Simulation summary

trigonal cobalt dioxide (CoO2) (#162); r2SCAN+U+rVV10; largest atomic moment: 2.79 μB; magnetisation: 0.00 T; lead of parallel spins over the best other order: -665 meV per magnetic atom
UHf3C4 (Pmmm); r²SCAN; largest atomic moment: 0.54 μB; magnetisation: 0.00 T; size of the spin polarisation at Fermi level: 0.00 %; lead of parallel spins over the best other order: -11 meV per magnetic atom
monoclinic Cu2NiO4 (#12); r²SCAN (remark: the magnetic order is undecided); largest atomic moment: 0.15 μB; magnetisation: 0.04 T; size of the spin polarisation at Fermi level: 28 %; lead of parallel spins over the best other order: 1 meV per magnetic atom
Ta14Te7Se19 (R3); r²SCAN; largest atomic moment: 0.25 μB; magnetisation: 0.00 T; size of the spin polarisation at Fermi level: 0.00 %